Simulation summary

Crystal & Space group & Case & Method & Remark & Surface energy σ [J m⁻²] \\
\hline
Sb3Se2 & C2/m & (10-1) surface & r²SCAN+rVV10 & perhaps lowered by a distortion & 0.26 \\
Mn2Fe3Al4 & P-3m1 & (10-13) surface & r2SCAN & - & 1.71 \\